According to r2SCAN+rVV10, the band of the Si-N stretch of NH2 bonded to Si (mixed with the motion of the slab's own bonds; 3 modes per cell) at the reacting site before the step N-H* + Hf(NEtMe)4 → N-Hf(NEtMe)3* + HNEtMe on α-cristobalite SiO2(101) at a coverage of 4.9 NH2 nm⁻² (1.6 nm² surface cell) (remark: such values missed their lab check in r2SCAN+rVV10; one of several forms of this termination) has an intensity-weighted average harmonic wavenumber of 891 1/cm and a harmonic vibrational frequency upon H-to-D isotopic substitution of 848 1/cm. At the r2SCAN+rVV10 level, the band of the Si-H stretch of SiH bonded to three Si (3 modes per cell) at the reacting site after the step AsH3(g) → AsH2* + H* (at two bonded surface atoms (bare Si and bare Si)) on Si(110) covered with hydrogen except at the reacting site (1.3 nm² surface cell) (remark: the product may have lower forms) shows an intensity-weighted average harmonic wavenumber of 2158 1/cm, a 0→1 transition wavenumber (Morse oscillator estimate) of 2079 1/cm and a harmonic vibrational frequency upon H-to-D isotopic substitution of 1550 1/cm.